When an O atom (of a hydroxyl; neighbours Zn at 1.87 Å (which has 4 O), Zn at 1.93 Å (4 O); H at 0.989 Å; 0.99 Å from the defect) at interstitial H (charge +1; as a hydroxyl; nearest metals Zn at 2.4 Å, Zn at 2.5 Å, Zn at 2.7 Å, In at 3.1 Å and Ga at 3.4 Å) in InGaZnO4 (amorphous, low density, 5.53 g/cm³) is calculated with r2SCAN with a full core hole (remark: such values missed their lab check; a learned potential made the glass; includes a lasting rearrangement of the glass), the shift of the onset of the O K-edge absorption (relative to the same atom without the defect) is 1.48 eV and the shift of the centroid of the O K-edge absorption (relative to the same atom without the defect) is 1.11 eV.